{"formula": "HfZrVN3", "sg": "P3m1, trigonal", "xc": "PET-MAD-S 1.6 (machine-learned potential)", "cell volume per atom [Å³/atom]": 10.8}
{"formula": "TiTa2Nb2N5", "sg": "I4/mmm, tetragonal", "xc": "PET-OMAD-S (machine-learned potential)", "bulk modulus B_0 [GPa]": 302}
{"formula": "Rb2Na2PBr", "sg": "P4mm, tetragonal", "xc": "HSE06@PBE", "theoretical energy band gap [eV]": 0.84}
{"formula": "W3MoO12", "sg": "Pmm2, orthorhombic", "case": "ε_biax = +1.5% in the (100) plane, all other strains zero", "xc": "PBEsol", "theoretical minimum direct energy gap [eV]": 0.305}
{"formula": "anatase (titania)", "case": "under an applied pressure of 9 GPa", "xc": "r2SCAN", "average electron effective mass [m_0]": 0.57, "experimental value": "TiO2 (anatase, I41/amd) at ambient pressure: electron mass = 1 m_e (single crystal)"}
{"formula": "ZrSiGe2", "sg": "P-4m2", "xc": "revPBE", "cell volume per atom [Å³/atom]": 26.0}
{"formula": "NiHg4", "sg": "Im-3m, cubic", "case": "under an applied pressure of 4.5 GPa", "xc": "r2SCAN", "remark": "without LO-TO splitting", "highest phonon wavenumber at q = 0 (without LO–TO splitting) [cm-1]": 237}
{"formula": "ZrTaCu2", "sg": "P4mm", "case": "at 4 GPa", "xc": "PBE", "N(E) within ~0.4 eV of E_F [states/eV per atom]": 0.859}
{"formula": "NaLaMoO5", "sg": "P4/nmm, tetragonal", "xc": "r2SCAN", "hole effective mass (harmonic mean over directions) [m_0]": 2.157}
{"formula": "K2TeOF4", "sg": "Cmcm, orthorhombic", "xc": "PBEsol", "theoretical energy band gap [eV]": 4.82}
{"formula": "CdSn3O4", "case": "atomically thin sheet", "xc": "LDA", "remark": "doubtful", "ionization energy [eV]": 4.50}
{"formula": "SnSiO4", "sg": "P-3m1, trigonal", "xc": "r2SCAN", "average electron effective mass [m_0]": 0.50}
{"formula": "SrCaTi2O6", "sg": "Imm2", "xc": "rSCAN", "remark": "doubtful: it includes the strain energy of another functional's geometry", "formation enthalpy [eV per atom]": -3.42}
{"formula": "GaAlO3", "sg": "R-3", "case": "at 1.5 GPa", "xc": "PBEsol", "a [Å]": 4.877, "cell length c [Å]": 13.23, "density [g/cc]": 5.292, "average distance from each atom to its closest neighbor [Å]": 1.879, "shortest center-to-vertex distance in the O coordination polyhedron [Å]": 1.871, "longest center-to-vertex distance in the O coordination polyhedron [Å]": 2.097}
{"formula": "Sn3GeSi", "sg": "R3m, rhombohedral", "xc": "LDA", "theoretical energy band gap [eV]": 0.00}
{"formula": "Si3Ge2Sn", "sg": "P3m1, trigonal", "case": "ε_biax = +1% in the (0001) plane, all other strains zero", "xc": "GFN1-xTB (tight binding)", "E_strained − E_unstrained [meV atom⁻¹]": 2.396, "⟨σ_∥⟩ (tension positive) [GPa]": 1.544}
{"formula": "Mg2SnPBr3", "sg": "P4/mmm, tetragonal", "xc": "PBEsol", "formation enthalpy [eV per atom]": -0.91}
{"formula": "AgLiMnS2", "sg": "I-4m2, tetragonal", "xc": "SevenNet-0 (machine-learned potential)", "remark": "not the ground state", "formation enthalpy [eV per atom]": -0.41}
{"formula": "BeZnSeTe", "sg": "P3m1, trigonal", "xc": "GLLB-SC", "hole effective mass (harmonic mean over directions) [m_0]": 0.325}
{"formula": "NaAs", "sg": "P2_12_12_1, orthorhombic", "case": "under an applied pressure of 2 GPa", "xc": "PBE0@PBE", "remark": "doubtful: the cell may not be fully relaxed", "theoretical minimum direct energy gap [eV]": 1.836}
{"formula": "NbVN2", "sg": "Pmm2", "case": "+1.6% biaxial strain in the (001) plane", "xc": "r2SCAN", "cell volume per atom [Å³/atom]": 10.0}
{"formula": "TiMo2NbS8", "sg": "P3m1", "case": "-3% uniaxial strain along [1-100]", "xc": "PBE+D3(BJ)", "a [Å]": 3.157, "cell length c [Å]": 23.88, "density [g/cc]": 4.654, "average distance from each atom to its closest neighbor [Å]": 2.398, "shortest center-to-vertex distance in the Ti coordination polyhedron [Å]": 2.386, "longest center-to-vertex distance in the Ti coordination polyhedron [Å]": 2.403}
{"formula": "Nb (niobium metal)", "xc": "PBE", "bulk modulus B_0 [GPa]": 171, "experimental value": "bulk modulus = 168 GPa (bcc, 293 K, adiabatic)"}
{"formula": "Ga3AlP4", "sg": "P3m1, trigonal", "case": "constrained to the Ga3AlAs4 lattice", "xc": "r2SCAN", "theoretical energy band gap [eV]": 1.43}